Computed values

compound	system	method	remark	result
the gas-phase protolysis CoCp(CO)2 + HCOOH → Co(HCOO)(CO)2 + CpH	-	r2SCAN-D4//ωB97X-D3(BJ)	the same calculation in ωB97M-V missed its lab check on activation energies; the saddle lies below the separated products	activation enthalpy at 298 K relative to the separated reactants on the triplet surface 82.5 kJ/mol
gas-phase silylation Sc(MeCp)3 + SiH4 → Sc(MeCp)2(SiH3) + MeCpH	MeCpH: 1-methylcyclopentadiene	PBE0-D3(BJ)//ωB97X-D3(BJ)	not checked against measurements; the saddle lies below the separated products	enthalpic barrier at 298 K from infinitely separated reactants along the singlet reaction path 68.2 kJ/mol
gas-phase proton-transfer reaction Ga(CH3)3 + CH3OH → Ga(CH3O)(CH3)2 + CH4	-	CCSD(T)//ωB97X-D3(BJ)	the same calculation in ωB97M-V missed its lab check on activation energies; its basis overbinds saddles with such heavy atoms, so the barrier is probably too low	enthalpic barrier at 298 K from infinitely separated reactants along the singlet reaction path 31.2 kJ/mol
gas-phase reaction ZrCl3(NEt2) → ZrHCl3 + EtN=CHMe	-	r2SCAN-D4//PBE0-D3(BJ)	not checked against measurements; the saddle lies below the separated products	Δ‡H at 298 K (one step) 161.4 kJ/mol
gas-phase protolysis CoCp(CO)2 + CH3OH → Co(CH3O)(CO)2 + CpH	-	r2SCAN-D4//ωB97X-D3(BJ)	the same calculation in ωB97M-V missed its lab check on activation energies; the saddle lies below the separated products	enthalpic barrier at 298 K from infinitely separated reactants along the singlet reaction path 135.1 kJ/mol
gas-phase silylation Pt(MeCp)(CH3)3 + SiH4 → Pt(SiH3)(CH3)3 + MeCpH	MeCpH: 1-methylcyclopentadiene	PW6B95-D3(BJ)//ωB97X-D3(BJ)	not checked against measurements	enthalpic barrier at 298 K from infinitely separated reactants along the singlet reaction path 136.1 kJ/mol
the gas-phase reaction SiH3OC(CF3)(CHC(CF3)(O)) → SiHOC(CF3)(CHC(CF3)(O)) + H2	-	CCSD(T)//ωB97M-V	the same calculation in ωB97M-V missed its lab check on main-group barriers	one-step enthalpy of activation, 298 K 266.8 kJ/mol
the gas-phase oxidative addition MoCp(CO)(NO) + H2O → MoHCp(OH)(CO)(NO)	-	CCSD(T)//ωB97X-D3(BJ) (ωB97X-V for some structures)	the same calculation in ωB97M-V missed its lab check on activation energies; its basis overbinds saddles with such heavy atoms, so the barrier is probably too low	enthalpic barrier at 298 K from infinitely separated reactants along the singlet reaction path 1.6 kJ/mol
gas-phase reaction Mo(O)HCl2 → MoOCl + HCl	-	r2SCAN-D4//PBE0-D3(BJ)	not checked against measurements; the saddle lies below the separated products; the products need a change of spin	Δ‡H at 298 K (one step) 242.7 kJ/mol
the gas-phase reaction SnH3(OEt) → SnH3(OH) + C2H4	-	ωB97M(2)//PBE0-D3(BJ)	not checked against measurements	Δ‡H at 298 K (one step) 257.1 kJ/mol
the gas-phase oxidative addition Ir(C2H4)(acac) + NH3 → IrH(C2H4)(acac)(NH2)	acac: acetylacetonate	PW6B95-D3(BJ)//ωB97X-D3(BJ)	the same calculation in ωB97M-V missed its lab check on activation energies	enthalpic barrier at 298 K from infinitely separated reactants along the singlet reaction path -52.1 kJ/mol
gas-phase reaction MoHBr3 → MoBr2 + HBr	-	r2SCAN-D4//ωB97M-V	not checked against measurements; the products need a change of spin	Δ‡H at 298 K (one step) 272.1 kJ/mol
gas-phase reaction SiH2Cl2 + H2O → SiH2Cl(OH) + HCl	-	ωB97M-V//PBE0-D3(BJ)	not checked against measurements; the barrier from the reactants' complex may be much higher	enthalpy of activation, ΔH‡, at T = 298 K for a single step, with separated reactants as the zero of enthalpy 55.1 kJ/mol; one-step Gibbs activation energy at 298 K and 1 bar with respect to the free reactants 99 kJ/mol; one-step Gibbs activation energy at 500 K and 1 bar with respect to the free reactants 129 kJ/mol; one-step Gibbs activation energy at 700 K and 1 bar with respect to the free reactants 159 kJ/mol
the gas-phase abstraction SiH2Cl2 + H → SiH2Cl + HCl	-	PW6B95-D3(BJ)//ωB97X-D3(BJ)	the same calculation in ωB97M-V missed its lab check on activation energies; part of the path wasn't followed, so the barrier may be higher	enthalpy barrier at 298 K with respect to the free reactants on the doublet potential energy surface 40.4 kJ/mol
gas-phase protolysis Rh(C2H4)2Cp + CH3OH → Rh(C2H4)2(CH3O) + CpH	-	r2SCAN-D4//ωB97X-D3(BJ)	the same calculation in ωB97M-V missed its lab check on activation energies; the saddle lies below the separated products	enthalpic barrier at 298 K from infinitely separated reactants along the singlet reaction path 97.0 kJ/mol
gas-phase reaction BMe2(nBu) → BHMe2 + C4H8	C4H8: 1-butene	ωB97M-V//PBE0-D3(BJ)	this method missed its lab check	Δ‡H at 298 K (one step) 132.6 kJ/mol; one-step activation free energy at 298 K and 1 bar 140 kJ/mol; one-step activation free energy at 500 K and 1 bar 143 kJ/mol; one-step activation free energy at 700 K and 1 bar 146 kJ/mol
gas-phase reaction Ru(EtCp)Et(CO)2 → Ru(EtCp)H(CO)2 + C2H4	-	PBE0-D3(BJ)	not checked against measurements	Δ‡H at 298 K (one step) 196.5 kJ/mol; activation entropy ΔS‡ at T = 298 K and p = 1 bar for a single step 2 J/(mol K)
gas-phase reaction ZrBr4 + HF → ZrFBr3 + HBr	-	ωB97M-V//PBE0-D3(BJ)	not checked against measurements; the barrier from the reactants' complex may be much higher	enthalpy of activation, ΔH‡, at T = 298 K for a single step, with separated reactants as the zero of enthalpy 2.1 kJ/mol; one-step Gibbs activation energy at 298 K and 1 bar with respect to the free reactants 40 kJ/mol; one-step Gibbs activation energy at 500 K and 1 bar with respect to the free reactants 66 kJ/mol; one-step Gibbs activation energy at 700 K and 1 bar with respect to the free reactants 92 kJ/mol
the gas-phase protolysis SiH2I2 + CH3OH → SiHI2OCH3 + H2	-	PW6B95-D3(BJ)//ωB97X-D3(BJ)	the same calculation in ωB97M-V missed its lab check on activation energies	enthalpic barrier at 298 K from infinitely separated reactants along the singlet reaction path 111.7 kJ/mol
gas-phase reaction Al(CH3CH(CH3)O)(CH3)2 + cyclo[OSiH2OSiH2] → Al(OSiH2OSiH2CH3)(CH3CH(CH3)O)(CH3)	second reactant: a molecular model of a siloxane ring of two Si; surface modeled: silica	r2SCAN-D4//ωB97X-D3(BJ)	not checked against measurements	enthalpic barrier at 298 K from infinitely separated reactants along the singlet reaction path -58.8 kJ/mol
gas-phase reaction AlH2(EtCp) → AlH + EtCpH	EtCpH: 1-ethylcyclopentadiene	r2SCAN-D4//PBE0-D3(BJ)	the same calculation in ωB97M-V missed its lab check on main-group barriers; the saddle lies below the separated products; a bond opens before this saddle, over an unknown barrier	one-step enthalpy of activation, 298 K 194.3 kJ/mol
gas-phase reaction GaH2(NEt2) → GaH3 + EtN=CHMe	-	PBE0-D3(BJ)	not checked against measurements	Δ‡H at 298 K (one step) 134.6 kJ/mol; activation entropy ΔS‡ at T = 298 K and p = 1 bar for a single step -8 J/(mol K)
gas-phase reaction TeH(OtBu) → TeH(OH) + Me2C=CH2	-	r2SCAN-D4//PBE0-D3(BJ)	not checked against measurements	Δ‡H at 298 K (one step) 188.4 kJ/mol
gas-phase reaction GeH3(OEt) → GeH2 + EtOH	-	PBE0-D3(BJ)	not checked against measurements	Δ‡H at 298 K (one step) 223.4 kJ/mol; activation entropy ΔS‡ at T = 298 K and p = 1 bar for a single step 5 J/(mol K)
gas-phase reaction W(NEtMe)6 + NH3 → W(NH2)(NEtMe)5 + HNEtMe	-	r2SCAN-D4//PBE0-D3(BJ)	not checked against measurements; the barrier from the reactants' complex may be much higher	enthalpy of activation, ΔH‡, at T = 298 K for a single step, with separated reactants as the zero of enthalpy 247.6 kJ/mol
gas-phase reaction PH2Ph → PH + C6H6	-	r2SCAN-D4//PBE0-D3(BJ)	not checked against measurements; a structure keeps a stray imaginary mode; the products need a change of spin	Δ‡H at 298 K (one step) 220.5 kJ/mol
gas-phase reaction Cu(OEt) → Cu(OH) + C2H4	-	PBE0-D3(BJ)	not checked against measurements	Δ‡H at 298 K (one step) 203.2 kJ/mol; activation entropy ΔS‡ at T = 298 K and p = 1 bar for a single step -6 J/(mol K)
the gas-phase reaction ScH3 + NH3 → ScH2(NH2) + H2	-	ωB97M-V//PBE0-D3(BJ)	not checked against measurements; the reactants first form a complex; the barrier from the reactants' complex may be much higher	enthalpy of activation, ΔH‡, at T = 298 K for a single step, with separated reactants as the zero of enthalpy -70.0 kJ/mol; one-step Gibbs activation energy at 298 K and 1 bar with respect to the free reactants -29 kJ/mol; one-step Gibbs activation energy at 500 K and 1 bar with respect to the free reactants -2 kJ/mol; one-step Gibbs activation energy at 700 K and 1 bar with respect to the free reactants 25 kJ/mol
gas-phase reaction cyclo[CH2CH2CH2CHCH] → CpH + H2	-	optB88-vdW//PBE0-D3(BJ)	the same calculation in ωB97M-V missed its lab check on main-group barriers	one-step enthalpy of activation, 298 K 210.5 kJ/mol
gas-phase reaction SiH2(CH3)2 → Si(CH3)2 + H2	-	PBE0-D3(BJ)	the same calculation in ωB97M-V missed its lab check on main-group barriers	one-step enthalpy of activation, 298 K 262.6 kJ/mol; one-step entropy of activation (298 K, 1 bar) 6 J/(mol K)
gas-phase proton-transfer reaction BCl3 + H2O2 → BCl2OOH + HCl	-	PW6B95-D3(BJ)//ωB97X-D3(BJ)	the same calculation in ωB97M-V missed its lab check on activation energies	enthalpic barrier at 298 K from infinitely separated reactants along the singlet reaction path 50.8 kJ/mol
gas-phase reaction InMe3 + NH3 → InMe2(NH2) + CH4	-	r2SCAN-D4//PBE0-D3(BJ)	not checked against measurements; the barrier from the reactants' complex may be much higher	enthalpy of activation, ΔH‡, at T = 298 K for a single step, with separated reactants as the zero of enthalpy 49.6 kJ/mol